First-principles data

Calculations on V2OF5 [P1] with r2SCAN+U yield a volume of 12.6 Å3/atom.

With r2SCAN+rVV10, we obtain for HgPrRbSe$_3$ [Cmcm] a volume of 30.8 Å3/atom.

With r²SCAN, we obtain for Bi$_2$YNa$_3$S$_6$ [C2/m] a volume of 23.5 Å3/atom.

With r²SCAN, we obtain for ordered Hf$_{0.5}$Ti$_{1.5}$N [C2/m] a volume of 13.2 Å3/atom.